DFT results

Sc₃FeZn₂ [P4/mmm, No. 123]; r2SCAN; Fe local moment: 2.40 Bohr magnetons